First-principles data

When non-crystalline InGaZnO4 formed by cooling at 3 kelvin per picosecond (defect-free) is calculated with HSE06 ΔSCF on r2SCAN geometries (remark: such values missed their lab check; a learned potential made the glass), the change in the mean binding-energy difference O 1s less Ga 2p (relative to crystalline β-Ga2O3, mean over 7 quenched samples) is -0.24 eV, the change in the mean binding-energy difference O 1s less Ga 2p (relative to crystalline β-Ga2O3, lowest of 7 quenched samples) is -0.28 eV, the change in the mean binding-energy difference O 1s less Ga 2p (relative to crystalline β-Ga2O3, highest of 7 quenched samples) is -0.18 eV, the scatter (1σ) of the change in the mean binding-energy difference O 1s less Ga 2p (over 7 quenched samples) is 0.04 eV, the change in the mean binding-energy difference O 1s less In 3d (relative to crystalline In2O3, mean over 7 quenched samples) is 0.12 eV and the change in the mean binding-energy difference O 1s less In 3d (relative to crystalline In2O3, lowest of 7 quenched samples) is -0.03 eV. When an isolated He⁰–Ni⁰ atom pair (lowest electronic state found, classical scattering by the repulsive part of the potential, He striking Ni at rest, by laboratory energy) is calculated with scalar-relativistic r2SCAN (remark: not checked against measurements), the nuclear stopping cross section (at 107 eV) is 14.2 eV Å², the nuclear stopping cross section (at 320 eV) is 20.9 eV Å², the nuclear stopping cross section (at 1068 eV) is 28.3 eV Å² and the nuclear stopping cross section (at 3205 eV) is 30.3 eV Å². When the gas-phase dissociative electron attachment e⁻ + Hf(NMe2)3(OMe) → Hf(NMe2)3 + OCH3⁻ is calculated with r2SCAN-D4//ωB97X-D3(BJ) (remark: not checked against measurements), the thermochemical threshold energy at 0 K is 3.65 eV. We ran GGA-PBEsol on a random distribution of silicon vacancies in orthorhombic titanium disilicide (TiSi2) [Cmcm, No. 63] (3.0 per 100 lattice sites, or 5% of the Si sites) and found that its shortest distance from Ti to the nearest Ti is 3.14 Å, its shortest distance from Ti to the nearest Si is 2.49 Å and its shortest distance from Si to the nearest Si is 2.33 Å. When the reaction H* + H* → H2(g) (recombinative desorption) at neighbouring atoms of two dimers in one row (Ge-H and Ge-H) on H-covered Ge(001)-2×1, strained by −3.0% in its plane (2.41 nm² cell) is calculated with HSE06-D3(BJ)//r2SCAN+rVV10 with a ωB97M-V cluster correction (remark: not checked against measurements), the reaction energy (to the separated products) is 1.79 eV. When the reaction Si-C + H2 → Si-H + H-C of one molecule with one Si-C bond in Si32C16O48H32 supercell representing OSG (SiCOH) with one CH2 bridge per three oxygen bridges (at one 1.87 Å bond picked as typical, with the attacked Si bonded to 1 O and 3 C, and the leaving C to 2 H and 2 Si at angles of 109°, 110° and 116° to the bond, in the product) is calculated with r2SCAN+rVV10 (remark: the glass is a bond-switching model), the Bader charge of the attacked Si is 2.90 e, the Bader charge of the leaving C is -0.71 e, the Bader charge of the molecule's attacking H is -0.69 e and the Bader charge of the transferred H is -0.03 e. We ran HSE06 hybrid DFT on the Cr_Si defect in alpha-quartz silicon dioxide (net spin 2 μB at charge 0 and 3 μB at charge -1) (remark: from an extrapolated curve; such barriers missed their lab check, and real ones can be far lower) and found that its classical capture barrier from the configuration-coordinate curves (electron capture at charge 0) is 0.40 eV. We ran HSE06 on r2SCAN geometries on an In atom (neighbours O at 2.12, 2.16, 2.19, 2.19, 2.32 and 2.37 Å; nearest metal Zn at 2.97 Å; 5.64 Å from the defect) at an O vacancy (charge +1; the missing O was bonded to 1 In, 1 Ga and 2 Zn; nearest metals Ga at 1.9 Å, Zn at 2.0 Å, Zn at 2.4 Å, In at 2.6 Å and In at 3.4 Å) in amorphous indium gallium zinc oxide with an atomic ratio of In:Ga:Zn = 3:1:2 (remark: not checked against measurements; a learned potential made the glass; this method's Ga and In couplings were 30 to 70% too small in two measured radicals; the isotropic part lacks core polarization; this form is never the stable one in HSE06) and found that its isotropic ¹¹⁵In hyperfine coupling is 50.6 MHz, its principal ¹¹⁵In hyperfine value (smallest in size) is 48.1 MHz, its principal ¹¹⁵In hyperfine value (middle in size) is 48.4 MHz and its principal ¹¹⁵In hyperfine value (largest in size) is 55.2 MHz. We ran r2SCAN+rVV10 on a free-standing (-111) film of 8 cation layers cut from monoclinic (P21/c) HfO2 (with 4 H2O taken up on each face per 44 Å² cell) (remark: not checked against measurements; some molecules are loosely bound and turn easily; sensitive to the arrangement of H) and found that its magnitude of the difference between its faces' vacuum levels is 0.00 eV and its change in ionisation energy from the bare film (from the bulk band edge, mean of both faces) is -1.81 eV. When Si migration by the vacancy mechanism in TaC [Fm-3m] (on C's site, paired with a vacancy of C) is calculated with RPBE on r2SCAN geometries (remark: the same calculation in r2SCAN missed its lab check), the activation energy of diffusion at a fixed vacancy concentration is 2.99 eV. When S substituting for Si at the coincidence interface of B20 CoSi(001) with Ta-terminated WC-type TaN(0001) (substituting on the most open Si site, one solute atom per 1.54 nm², matched at 8:21 surface cells, rotated by 0°, TaN strained by -0.5% and -1.5%) is calculated with r2SCAN meta-GGA (remark: not checked against measurements; an idealized interface, with no sites tried inside the TaN; the host has moments that may be an artifact; the interface was relaxed in a higher electronic state), the segregation energy from a substitutional site in bulk CoSi (negative if bound) is -1.16 eV. When a Si atom (bonded to 4 O at 1.59 to 1.71 Å; 2.3 Å from the defect's centre; 1.8 Å into the amorphous SiO2 from the interface) at interstitial H (charge +1; 2.3 Å into the amorphous SiO2 from the interface) in a stack of amorphous SiO2 with an amorphous HfO2 overlayer is calculated with PBEsol ΔSCF on HSE06 geometries (remark: atoms' shifts narrowly missed their lab check; one small model of the interface; includes a wider rearrangement of the stack; atoms move off their sites; the frozen core made Si's shifts 12% too large in test molecules), the core-level Si 2p binding-energy shift (relative to the same atom without the defect) is 0.47 eV, the initial-state part of the Si 2p shift (relative to the same atom without the defect) is 0.41 eV and the final-state (screening) part of the Si 2p shift (relative to the same atom without the defect) is 0.06 eV. When the reaction CuCl* + Al* → AlCl* + Cu* on Al-terminated θ-CuAl2(001) is calculated with RPBE//rev-vdW-DF2 (remark: this method puts whole depositions too far uphill; the surface itself rearranges), the reaction energy (each species adsorbed separately) is 0.39 eV. When the etch step (*N)SiF3 + COF2(g) → *N(COF) + SiF4(g) (COF2 breaking the last Si-N back bond; once the site has reacted with 2 HF) on amorphous Si3N4 with 4.3 × 10¹⁴ F/cm² and 4.3 × 10¹⁴ NH/cm² (at the Si that starts bonded to F at 1.57, F at 1.58, F at 1.58 and N at 1.67 Å, whose 1.67 Å bond breaks, 1.16 nm² cell) is calculated with r2SCAN+rVV10 (remark: one patch of a glass that a learned potential made; one site of one small amorphous model; the surface is metastable, as it has a lower form), the Si-F distance at the transition state (a bond that the reaction forms) is 1.98 Å, the N-C distance at the transition state (a bond that the reaction forms) is 1.84 Å, the F-C distance at the transition state (a bond that the reaction breaks) is 1.49 Å, the Si-N distance at the transition state (a bond that the reaction breaks) is 1.81 Å and the lower bound on the transition state's imaginary frequency is 284 cm-1. We ran transition-state theory with Eckart tunneling on PW6B95-D3(BJ)//ωB97X-D3(BJ) on the gas-phase reaction RuO4 + Si(OH)(CH3)(OSiH3)2 → RuO3(OSi(CH3)(OSiH3)2)(OH) (second reactant: a molecular model of a silanol beside a methyl; surface modeled: a low-k organosilicate) (remark: not checked against measurements) and found that its log10 of the rate constant in cm³ molecule⁻¹ s⁻¹ (100 °C, high-pressure limit) is -31.2, its log10 of the rate constant in cm³ molecule⁻¹ s⁻¹ (200 °C, high-pressure limit) is -27.9, its log10 of the rate constant in cm³ molecule⁻¹ s⁻¹ (300 °C, high-pressure limit) is -25.7 and its log10 of the rate constant in cm³ molecule⁻¹ s⁻¹ (400 °C, high-pressure limit) is -24.1. We ran r2SCAN on HSE06 geometries on Ge_Si–H_i in silicon (Si) (charge 0, spin 1/2, about C3v symmetry, nucleus: Si with 4 Si at 2.34 to 2.36 Å, 8.15 Å from the atom with the most spin, mean of 3 alike) (remark: this charge is never the stable one; probably depends on the cell's size) and found that its net spin on the atom (in its Voronoi cell) is 0.011 electrons. We ran optB88-vdW//rev-vdW-DF2 on CH3CCCCH adsorbed on the Mo (110) facet (remark: the same calculation in rev-vdW-DF2 missed its lab check) and found that its adsorption energy (negative if bound) is -5.33 eV and its formation energy (against CH4(g) and H2(g)) is 3.68 eV. We ran HSE06 hybrid DFT on the Cl_i defect in h-boron nitride (remark: a lower state may be missing; this method missed its lab check) and found that its highest stable charge is 1 e and its lowest stable charge is -1 e. We ran HSE06 hybrid DFT on polar orthorhombic (Pca21) ZrO2 with Mg on 3.12% of the cation sites and W on 3.12% of the cation sites (stress-free, one quasi-random Zr30MgWO64 cell) (remark: not checked against measurements) and found that its mean optical permittivity is 4.69. When silver substituting for nitrogen in ZrN [Fm-3m] (rich limits from the elemental reference phases or the onset of spontaneous vacancy formation, neglecting secondary compound phases) is calculated with optB86b-vdW on r2SCAN geometries (remark: not checked against measurements), the solution energy (Zr-rich, Ag from bulk Ag) is 4.57 eV and the solution energy (N-rich, Ag from bulk Ag) is 7.39 eV. We ran LAK on r2SCAN geometries on an In atom (neighbours O at 2.08, 2.09, 2.12, 2.24 and 2.29 Å; nearest metal Zn at 3.15 Å; 4.44 Å from the defect) at an O vacancy (charge +1; the missing O was bonded to 3 In and 1 Ga; nearest metals Ga at 1.8 Å, In at 2.4 Å, In at 2.4 Å, In at 2.5 Å and Ga at 3.6 Å) in amorphous indium gallium zinc oxide with an atomic ratio of In:Ga:Zn = 2:1:2 (remark: not checked against measurements; a learned potential made the glass; the isotropic part lacks core polarization; this form is never the stable one in HSE06) and found that its isotropic ¹¹⁵In hyperfine coupling is 61.0 MHz, its principal ¹¹⁵In hyperfine value (smallest in size) is 60.0 MHz, its principal ¹¹⁵In hyperfine value (middle in size) is 60.7 MHz and its principal ¹¹⁵In hyperfine value (largest in size) is 62.3 MHz. When the V_O defect in cubic yttria [Ia-3, No. 206] (net spin 0 μB at charge 0 and 1 μB at charge -1) is calculated with DD-r2SCAN, the transition level above valence band (0/-1) is 6.10 eV and the transition level below conduction band (0/-1) is 0.71 eV. We ran rev-vdW-DF2//r2SCAN+rVV10 on the ZrCl4 adsorption complex on Si0.5Ge0.5(100)-(2x1) at an chlorine coverage of one atom per dimer atom (coverage 0.82 per nm², intact) (remark: not checked against measurements; one random arrangement of the alloy) and found that its adsorption energy (negative if bound) is -0.31 eV. When the gas-phase reaction SiCl3(CH2CH2CH3) + Si(NH2)4 → Si(NH2)3(NHSiCl2(CH2CH2CH3)) + HCl (second reactant: a molecular model of an amino group; surface modeled: silicon nitride) is calculated with transition-state theory with Eckart tunneling on r2SCAN-D4//ωB97X-D3(BJ) (remark: not checked against measurements), the log10 of the rate constant in cm³ molecule⁻¹ s⁻¹ (100 °C, high-pressure limit) is -19.5, the log10 of the rate constant in cm³ molecule⁻¹ s⁻¹ (200 °C, high-pressure limit) is -18.8, the log10 of the rate constant in cm³ molecule⁻¹ s⁻¹ (300 °C, high-pressure limit) is -18.3 and the log10 of the rate constant in cm³ molecule⁻¹ s⁻¹ (400 °C, high-pressure limit) is -17.9. When the gas-phase reaction Zr(OMe)4(OMe2) → Zr(OMe)4 + Me2O is calculated with ωB97M-V//PBE0-D3(BJ) (remark: not checked against measurements), the bond dissociation enthalpy at 298 K is 45.7 kJ/mol, the Gibbs energy of reaction at 298 K and 1 bar is 4 kJ/mol, the Gibbs energy of reaction at 500 K and 1 bar is -25 kJ/mol and the Gibbs energy of reaction at 700 K and 1 bar is -53 kJ/mol. We ran B2GP-PLYP-D3(BJ)//ωB97X-D3(BJ) on the gas-phase dissociative ionization e⁻ + CoFCl → CoF + Cl⁺ + 2 e⁻ (remark: not checked against measurements; a ground state's spin is unsure) and found that its thermochemical threshold energy at 0 K is 17.35 eV. When rhombohedral LN (LiNbO3) [R3c, No. 161] (LiNbO3-type structure, in tension along [2-1-13], other stresses relaxed) is calculated with HSE06 on r2SCAN geometries (remark: on a coarse k-mesh that may miss the band edges), the band gap (at r2SCAN's highest stress) is 4.75 eV. When wurtzite GaN:Sc with 50% cation substitution and Sc columns running along the c axis (stress-free, Ga24Sc24N48 cell) is calculated with r2SCAN+rVV10 (remark: not checked against measurements), the longitudinal sound speed along c at open circuit is 6.86 km/s. We ran r2SCAN meta-GGA on wurtzite AlN with Sc on 27.1% of the cation sites ((0001) film at -1% biaxial strain, one quasi-random Al35Sc13N48 cell, lowest unconstrained path found for polarization reversal in 48 formula units) (remark: not checked against measurements) and found that its switching barrier is 78.7 meV per formula unit. We ran HSE06 ΔSCF on r2SCAN geometries on C_O–N_O in baddeleyite (zirconium dioxide) (charge +1, on the O site with 3 Zr at 2.05 to 2.16 Å, atom: C with 1 N at 1.28 Å and 4 Zr at 2.34 to 2.84 Å, part of the defect) (remark: such values missed their lab check) and found that its core-level C 1s binding-energy shift (relative to interstitial C at charge +4) is -8.11 eV. When a parallel bilayer of SnS2 on GaSe midway between AbbA BcA and AbbA CaB stacking (sites lettered from the bottom, anions in capitals, strained to a common lattice) is calculated with HSE06-D3(BJ) on r2SCAN+rVV10 geometries (remark: not checked against measurements; sensitive to the layer spacing, which this method didn't relax), the energy relative to AbbA BcA stacking is 25.61 meV per unit cell. When an O atom (bonded to 1 In and 3 Zn at 1.99 to 2.22 Å) in amorphous indium gallium zinc oxide with an atomic ratio of In:Ga:Zn = 1:3:6 (defect-free, quenched sample 2) is calculated with HSE06 on r2SCAN geometries (remark: such values missed their lab check; a learned potential made the glass), the quadrupole coupling C_Q of ¹⁷O is 3.47 MHz.